Simulation summary

rVV10 run on IrRh₂P₃I₅Cl (space group Cm) finished: bulk modulus = 41 GPa
PBEsol run on In₂Al₅P₇ (space group I-4m2) finished: bulk modulus = 81 GPa